Calculated properties

ordered Ba₀.₇₅Ca₀.₂₅Te [P2/c], neutral argon at an interstitial site, relative to the pure elements, supercell of 32 atoms; DFT-r2SCAN; E_f 2.1 eV
Cu₂LaSb₂S₂O₄ [I4/mmm]; r2SCAN+D3(BJ); unit cell dimension a 3.812 angstrom; lattice constant c 23.75 angstrom
NiAs-type TiSe, tungsten on the titanium site, substituted fraction x = 1/18; DFT (LDA); electronic density of states near the Fermi level (within about 0.4 eV) 0.721 states/eV per atom
tetragonal SrTiO3 [I4/mcm], N substituting for O (6-fold site), 16.7% N; WC; net spin magnetic moment per cell 1 μB; largest local spin magnetic moment μ_spin 0.819 μB